First-principles data

NbHfTe4 in P-6m2, neutral Hf-on-Nb antisite, 24-atom cell, from the pure elements
functional: rev-vdW-DF2
E_form: -0.65 eV

AuCu3-type LuPd3, neutral Lu_Pd, 32-atom supercell, Lu-rich conditions
functional: r2SCAN meta-GGA
remark: doubtful
E_form: -1.47 eV